Calculated properties

HSE06 on r2SCAN geometries gives an O atom (bonded to 1 In and 2 Ga at 1.86 to 2.23 Å) in low-density non-crystalline InGaZnO4 (mass density 4.75 g/cm³) (defect-free, quenched sample 5) (remark: such values missed their lab check; a learned potential made the glass) a ¹⁷O NMR quadrupolar coupling parameter C_Q of 4.97 MHz.